Task: estimate the DD-PBE0 on HSE06 geometries result for the N(O)–Zn(Ga) pair in InGaZnO4 (P2/m) (row-wise ordering of Ga and Zn, pseudo-Cs defect with charge q = +1 and electron spin S = 1/2, O lattice site with a coordination shell of 2 Ga and 2 Zn at ⟨d⟩ = 1.99 Å) (remark: this charge is never the stable one).
Answer: spin population summed over all Ga atoms 0.00 electrons, spin population summed over all In atoms 0.00 electrons, spin population summed over all N atoms 0.54 electrons, spin population summed over all O atoms 0.40 electrons and spin population summed over all Zn atoms 0.06 electrons